{"formula": "breakdown of Al(C₂H₅)₃I already adsorbed on Al-terminated θ-CuAl₂(001) into co-products Al(C₂H₅)₂I* and C₂H₅*", "xc": "optB88-vdW//rev-vdW-DF2", "remark": "the same calculation in rev-vdW-DF2 missed its lab check; the saddle is mainly another motion than the bond's breaking", "Ea from the adsorbed reactant [eV]": 0.39}
{"formula": "the reaction HCO* → CO* + H* on Ru(10-15)", "xc": "rev-vdW-DF2", "remark": "this method missed its lab check", "Ea from the adsorbed reactant [eV]": 0.07}
{"formula": "the reaction RuCl(CO)3* → RuCl(CO)2* + CO* on Al-terminated RuAl(100)", "xc": "rev-vdW-DF2", "remark": "this method missed its lab check; the saddle has no imaginary mode on a rigid slab", "Ea from the adsorbed reactant [eV]": 0.54}
{"formula": "Al(CH₃CH(CH₃)O)Cl* decomposition to Al(CH₃CH(CH₃)O)* + Cl* on the aluminum-terminated (110) surface of Al₃Ti", "xc": "r2SCAN+rVV10//rev-vdW-DF2", "remark": "the same calculation in rev-vdW-DF2 missed its lab check", "Ea from the adsorbed reactant [eV]": 1.01}
{"formula": "splitting of chemisorbed SiIN(CH₃)₂ into adsorbed SiN(CH₃)₂ and an iodine adatom on Si-terminated Mo₃Si(110)", "xc": "optB88-vdW//rev-vdW-DF2", "remark": "the same calculation in rev-vdW-DF2 missed its lab check", "Ea from the adsorbed reactant [eV]": 0.24}
{"formula": "surface reaction Al(N(CH₃)₂)Cl(ads) → AlCl(ads) + N(CH₃)₂(ads) on NiAl(110) with Al/Ni termination", "xc": "RPBE//rev-vdW-DF2", "Ea from the adsorbed reactant [eV]": 0.98}
{"formula": "cyclo[CH(SiI₃)CHCHCHCH]* → cyclo[CH(SiI₂)CHCHCHCH]* + I* on the Si-terminated (101̄2) surface of NbSi₂", "xc": "optB88-vdW//rev-vdW-DF2", "remark": "the same calculation in rev-vdW-DF2 missed its lab check; the surface itself rearranges; the barrier may be too low, as DFT didn't follow the whole path", "Ea from the adsorbed reactant [eV]": 0.43, "ETS relative to the gas-phase reactant [eV]": -1.09}
{"formula": "reaction Al(C2H5)2(Cp)* → Al(C2H5)2* + (Cp)* on Al/Ir-terminated IrAl(110)", "xc": "RPBE//rev-vdW-DF2", "Ea from the adsorbed reactant [eV]": 0.43, "ETS relative to the gas-phase reactant [eV]": -0.73}
{"formula": "cyclo[CCCCHCH(O)CH]* + * → cyclo[CCCCCH(O)CH]* + H* over Mo(110)", "xc": "r2SCAN+rVV10//rev-vdW-DF2", "remark": "the same calculation in rev-vdW-DF2 missed its lab check", "Ea from the adsorbed reactant [eV]": 0.79}
{"formula": "elementary step CH₂CHCHCH* → CHCHCHCH* + H* on Si-terminated MoSi₂(101̄1) (hexagonal phase)", "xc": "optB88-vdW//rev-vdW-DF2", "remark": "the same calculation in rev-vdW-DF2 missed its lab check; the barrier may be far too high, as the path may not begin at the reactant's lowest pose", "Ea from the adsorbed reactant [eV]": 0.96}
{"formula": "the reaction ZnCl2* → ZnCl* + Cl* on Rh(111)", "xc": "rev-vdW-DF2", "remark": "this method missed its lab check", "Ea from the adsorbed reactant [eV]": 0.12, "ETS relative to the gas-phase reactant [eV]": -1.74}
{"formula": "reaction Ir(acac)(CO)2* → Ir(acac)(CO)* + CO* on Ir(111) precovered with 5.0 O per nm²", "case": "1.61 nm² cell, acac: acetylacetonate", "xc": "optB88-vdW//rev-vdW-DF2", "remark": "the same calculation in rev-vdW-DF2 missed its lab check on clean surfaces' barriers", "Ea from the adsorbed reactant [eV]": 0.51, "ETS relative to the gas-phase reactant [eV]": -2.02, "transition-state destabilization relative to the clean surface, both energies referenced to the gas (positive = less stable) [eV]": 0.54}